Computed values

Calculations on the (010) orthorhombic MoSi2C3 surface (Imm2) (film thickness 19.2 Å) with GGA-PBEsol yield a calculated band gap of 0.00 eV.
In experiments on GaAs (zinc-blende, F-43m), the surface energy is 0.86 J/m² ((110) face). With SevenNet-l3i5 (machine-learned potential), we obtain for the (10-10) wurtzite GaAs surface (P63mc) (film thickness 10.4 Å) a surface energy σ of 0.47 J m-2.
With DFT-LDA, we obtain for neutral Sb_Al (site 3 of 5) in rhombohedral Ga2Al5As5Sb2 (R3m) (42-atom cell, μi = μi(pure element)) (remark: doubtful: it includes the strain energy of another functional's geometry) a ΔEf of 2.29 eV.
Calculations on LaPd2Ge2 (Fmmm) (under +1.6% of biaxial strain in the (110) plane (on the ordered crystal's own axes)) with RPBE yield an electronic DOS in a window of about ±0.4 eV centered on the Fermi energy of 0.608 states/eV per atom.
With r2SCAN meta-GGA, we obtain for tetragonal TiNi2AuZn2 (P4mm) an electronic DOS in a window of about ±0.4 eV centered on the Fermi energy of 0.636 states/eV per atom and a DOS spin polarization near EF of 14.70 %.
With HSE06@PBE, we obtain for monoclinic YInGa3Al3N8 (Pm) a calculated band gap of 3.12 eV.
With GGA-PBEsol, we obtain for the (001) CrB-type CaSi surface (film thickness 5.8 Å) a surface energy σ of 1.02 J m-2.
With PET-OMat-S (machine-learned potential), we obtain for tetragonal Pb2MoWO8 (I-4) an average volume per atom of 15.6 Å³ per atom.
Calculations on the (11-20) surface of Al2PAs (R3m) (6.0 Å film) with DFT-LDA yield a valence band maximum below the vacuum level of 5.63 eV.
With GGA-PBEsol, we obtain for Cd substituting for Na in NaAu2 (Fd-3m) (1 in 8) an electronic DOS in a window of about ±0.4 eV centered on the Fermi energy of 0.251 states/eV per atom.
With GGA-PBEsol, we obtain for the (010) monoclinic SnMgO2 surface (P21/m) (film thickness 5.3 Å) an electron affinity χ of 3.06 eV.
With GGA-PBE, we obtain for Li2MgHg (P4/mmm) an average volume per atom of 19.0 Å³ per atom.
With PBE+rVV10L, we obtain for Zn2SnSiO6 (Cm) (remark: doubtful: it includes the strain energy of another functional's geometry) a ΔHf of -1.78 eV atom⁻¹.
Calculations on the (010) orthorhombic ScNiSi surface (Pnma) (film thickness 4.0 Å) with GGA-PBE yield a surface energy σ of 1.77 J m-2.
Calculations on the (010) monoclinic Zn4S2SeTe surface (Cm) (film thickness 10.1 Å) with DFT-LDA yield a valence band maximum below the vacuum level of 5.75 eV.
With r2SCAN meta-GGA, we obtain for Cu_Ru in monoclinic RuIrCo3 (Cm) (Cu doping level: 25%) an electronic DOS in a window of about ±0.4 eV centered on the Fermi energy of 1.017 states/eV per atom, a DOS spin polarization near EF of -32.56 %, a net spin magnetization integrated over the cell of 26.95 μB and a maximum site-projected spin moment of 2.028 μB.
Calculations on trigonal Zn2SeTe (P3m1) with GGA-PBE yield an elastic constant C13 of 26.02 GPa, an elastic constant C33 of 95.55 GPa, an elastic constant C44 of 19.77 GPa, a νH of 0.290, a polycrystalline P-wave velocity of 3.874 km s⁻¹ and a transverse acoustic velocity vT in polycrystalline form of 2.109 km s⁻¹.
Calculations on Ge substituting for Fe in TiFeO3 (R3c) (1 in 8) with LAK (remark: doubtful: it includes the strain energy of another functional's geometry) yield an energy of substitution of 2.09 eV.
With GGA-PBEsol, we obtain for hexagonal EuCoPdAl9 (P-6m2) a cell length a of 7.956 angstrom and a c-axis length of 3.878 angstrom.
With GGA-PBE, we obtain for a sheet of Sn2SSe (Pmc21) (4 layers) (remark: doubtful) a valence band maximum below the vacuum level of 4.56 eV.
With PBE+D3(BJ), we obtain for the (010) monoclinic In2AlPAs2 surface (Cm) (film thickness 8.3 Å) (remark: doubtful: it includes the strain energy of another functional's geometry) a surface energy σ of 0.79 J m-2.
Calculations on the (0001) surface of TaGe2 (P6222) (11.2 Å film) with MS2 yield a WF of 4.38 eV.
Calculations on neutral Ge_W in tetragonal W2Ge3 (I4/mmm) (cell size N_atoms = 25) with GGA-PBE yield an electronic DOS in a window of about ±0.4 eV centered on the Fermi energy of 0.522 states/eV per atom.
With DFT-LDA, we obtain for the (11-20) rhombohedral CaSiGe surface (R3m) (film thickness 5.8 Å) a calculated band gap of 0.00 eV.